First-principles data

Within PBE+D3(BJ), WNbS₃Se (P3m1) is found to have an enthalpy of formation of -0.95 eV atom⁻¹.
ScAlO3 (Cm) was studied in SevenNet-l3i5+D3(BJ) (machine-learned potential), where its enthalpy of formation equals -3.21 eV atom⁻¹.
KRbCo₂F₆ (Fm3̄m) was studied in PBEsol, where its enthalpy of formation equals -2.15 eV atom⁻¹.
Within PET-MAD-S 1.6 (machine-learned potential), ZrSnSe₄ (P3̄m1) (remark: doubtful: it includes the strain energy of another functional's geometry) is found to have an enthalpy of formation of -0.99 eV atom⁻¹.
MgHfO3 (C2/m) was studied in MACE-MPA-0 (machine-learned potential), where its enthalpy of formation equals -3.31 eV atom⁻¹.
Within PET-OMat-S (machine-learned potential), NiCr₃C₄ (Pmmm) is found to have an enthalpy of formation of 0.31 eV atom⁻¹.
InAl₃O₆ (R3) was studied in LDA (remark: doubtful: it includes the strain energy of another functional's geometry), where its enthalpy of formation equals -2.94 eV atom⁻¹.
Within PBE+D3(BJ), α-Bi₂Pd (initial structure: C2/m) is found to have an enthalpy of formation of -0.25 eV atom⁻¹.
Pb₂Ti₂N₃F₃ (Pmmm) was studied in r²SCAN, where its enthalpy of formation equals -1.63 eV atom⁻¹.
Cd₃Hg₃SSe₅ (P3m1) was studied in PBEsol, where its enthalpy of formation equals -0.38 eV atom⁻¹.
6H-SiC (P6₃mc) (initial structure: P63mc) was studied in PBE (remark: doubtful: it includes the strain energy of another functional's geometry), where its enthalpy of formation equals -0.27 eV atom⁻¹. Experiment gives it a formation enthalpy of -65.2 kJ/mol (6H, 298 K).
TiTaAl4 (Amm2) was studied in LDA (remark: doubtful: it includes the strain energy of another functional's geometry), where its enthalpy of formation equals -0.29 eV atom⁻¹.
Within MACE-MPA-0 (machine-learned potential), Zr₅VN₆ (C2/m) is found to have an enthalpy of formation of -1.60 eV atom⁻¹.
Within optB86b-vdW, NiTi2 (Fm-3m) is found to have an enthalpy of formation of 0.05 eV atom⁻¹. Measurements on NiTi2 (Fd-3m) find a formation enthalpy of -83.68 kJ/mol (298 K).
Within PBEsol, HgZn₂SeTe₂ (P3m1) is found to have an enthalpy of formation of -0.34 eV atom⁻¹.
Within RPBE, BaMg₂Sb₂ (P3̄m1) is found to have an enthalpy of formation of -0.77 eV atom⁻¹.